{"compound": "amorphous InGaZnO4 (cooled at 270 K/ps)", "system": "O atom (bonded to 1 In, 1 Ga and 1 Zn at 1.83 to 2.04 Å), defect-free, quenched sample 3", "method": "DFT-r2SCAN", "remark": "such values missed their lab check; a learned potential made the glass", "quadrupole coupling C_Q of ¹⁷O [MHz]": 6.01, "field-gradient asymmetry η": 0.36}